When S segregated at the Σ5 (310)[001] symmetric tilt grain boundary in fcc Cu (lowest-energy interstitial site, one solute atom per 0.81 nm²) is calculated with r²SCAN (remark: this method missed its lab check), the segregation energy from a substitutional site in bulk Cu (negative if bound) is -0.65 eV.